When the ligand transfer F* + SiHCl(CH3)2 → H* + SiFCl(CH3)2, which hands H to a top In atom (originally bonded to 3 O and 3 F) on fluorinated (111) surface of cubic bixbyite In₂O₃, 3.4 F atoms/nm² (1.78 nm² surface cell) is calculated with RPBE//r²SCAN+rVV10 (remark: not checked against measurements), the adsorption energy of the unreacted molecule (negative = exothermic) is 0.38 eV, the reaction energy at infinite separation of both reactants and products is 0.04 eV, the reaction energy before product desorption, relative to the separated reactants is 0.30 eV and the desorption energy (E_des) of the gas-phase product is -0.26 eV.

When interstitial H near the interface of amorphous Al2O3 on β-Ga2O3(-201) (amorphous Al₂O₃ layer, 5.3 Å away from interface 1, bonded to 1 oxygen when the charge is +1 and to 2 aluminum when it is -1) is calculated with TASK (remark: one site in one model; a metastable level in HSE06; the same calculation in HSE06 missed its lab check), the ε(0/-1) − E_VBM(β-Ga₂O₃) is 1.60 eV.

We ran CCSD(T)//ωB97X-D3(BJ) on the process MoCl₄I(g) + e⁻ → MoCl₃I(g) + Cl⁺(g) + 2e⁻ (remark: not checked against measurements; some of this molecule's thresholds have a large triples correction) and found that its minimum energy thermochemically required for the reaction at 0 K is 14.80 eV.

When tetragonal (P42/nmc) ZrO2 with Y on 12.5% of the cation sites and compensating vacancies on 3.12% of the O sites, with the dopants clustered on neighbouring sites (fully relaxed Zr₂₈Y₄O₆₂ supercell) is calculated with DFT (r2SCAN), the mean electronic dielectric constant is 4.92.